face-centered cubic metallic rhodium, -2% biaxial strain in the (110) plane / r2SCAN meta-GGA / electronic DOS in a window of about ±0.2 eV centered on the Fermi energy: 1.219 states/eV per atom / Fermi-surface average of vF: 6.430 10⁵ m/s / total energy per atom referenced to zero strain: 21.35 meV per atom / direction-averaged in-plane stress σip (positive for tension): -12.76 GPa
Fe3Ba2O5 (Immm, no. 71) / DFT (PBEsol) / electronic DOS in a window of about ±0.2 eV centered on the Fermi energy: 0.581 states/eV per atom / degree of spin polarisation around EF: -82.50 % / max. atomic spin moment ms: 3.474 μ_B
ordered W0.5Mo0.5NbAs2 (Pmm2, no. 25) / DFT-LDA / electronic DOS in a window of about ±0.2 eV centered on the Fermi energy: 0.479 states/eV per atom
Fe5Ge2 (C2/m, no. 12), spins ferromagnetic / MS-PBEl / electronic DOS in a window of about ±0.2 eV centered on the Fermi energy: 0.591 states/eV per atom / degree of spin polarisation around EF: -40.12 % / max. atomic spin moment ms: 2.557 μ_B
Ti4Mg2CN (P-3m1, no. 164), on the lattice of Mg2Zr4CN / DFT (PBEsol) / electronic DOS in a window of about ±0.2 eV centered on the Fermi energy: 0.902 states/eV per atom
InB3N2As2 (P-6m2, no. 187) / vdW-DF3-opt1 / electronic DOS in a window of about ±0.2 eV centered on the Fermi energy: 0.394 states/eV per atom
Mn2AlZn (P4/mmm) / DFT-LDA / electronic DOS in a window of about ±0.2 eV centered on the Fermi energy: 0.672 states/eV per atom / Fermi-surface average of vF: 3.217 10⁵ m/s / degree of spin polarisation around EF: -11.96 % / max. atomic spin moment ms: 2.254 μ_B
GaZnRh2Ti2 (C2/m, no. 12) / WC / electronic DOS in a window of about ±0.2 eV centered on the Fermi energy: 0.603 states/eV per atom